Calculated properties

At the ωB97M-V/SMD//B3LYP-D4 with no outer waters level, [CuF2(H2O)4]⁺(aq) (triplet state, octahedral geometry) shows an IAO partial charge of Cu of 1.82 e, a mean IAO charge of the coordinated fluorine atoms of -0.70 e, a mean q_IAO per H₂O ligand of 0.14 e, a most positive H atomic charge (IAO) of 0.448 e and a net spin population (α − β) on Cu of 1.14.